Simulation summary

When monoclinic NaCa2LaS4 (No. 10) is calculated with r2SCAN meta-GGA, the average volume per atom is 24.1 Å³ per atom.

When orthorhombic TaGa (No. 63) is calculated with r2SCAN meta-GGA, the occupation n_5d per Ta atom is 4.1, the DOS-weighted average of E − EF over occupied Ta 5d states is -2.54 eV, the occupation n_4s per Ga atom is 1.0, the DOS-weighted average of E − EF over occupied Ga 4s states is -8.02 eV, the occupation n_4p per Ga atom is 2.4 and the DOS-weighted average of E − EF over occupied Ga 4p states is -4.03 eV.

When triclinic CrO(SeO4) (No. 2) is calculated with r2SCAN meta-GGA, the net magnetization is 0.00 μ_B/atom.

We ran r2SCAN meta-GGA on orthorhombic CaAuSn (No. 62) and found that its optical dielectric constant (real part, 633 nm) is 4.8 and its imaginary part of the dielectric function at 633 nm is 17.

We ran r2SCAN+rVV10 on tetragonal Cs2AgSnCl6 (No. 139) and found that its mean net atomic charge of Cs from Bader analysis is 0.88 e, its mean net atomic charge of Ag from Bader analysis is 0.67 e, its mean net atomic charge of Sn from Bader analysis is 1.62 e and its mean net atomic charge of Cl from Bader analysis is -0.68 e.

When tetragonal Ca3Ag4In (No. 123) is calculated with r2SCAN meta-GGA, the optical dielectric constant (real part, 633 nm) is -11 and the imaginary part of the dielectric function at 633 nm is 9.9.

When triclinic C24H14O4 (No. 2) is calculated with r2SCAN+rVV10, the stiffness coefficient c11 is 16.6 GPa, the stiffness coefficient c12 is 14.5 GPa, the stiffness coefficient c13 is 5.6 GPa, the stiffness coefficient c22 is 28.0 GPa, the stiffness coefficient c23 is 5.6 GPa and the stiffness coefficient c33 is 42.6 GPa.

We ran r2SCAN meta-GGA on cubic LiIrCdH6 (No. 216) and found that its electron effective mass m* is 0.56 m_0.